formula  space group  case  functional  mean outward shift of the defect site's first shell of neighbours [Å]  largest shift of a host atom [Å]
CoHfF6  R-3  neutral Hf vacancy, 32-atom cell  PBEsol  0.325  0.365
Li4SrBi2  R-3m  point defect V_Sr^{×}, 49-atom supercell  r²SCAN  -0.444  1.160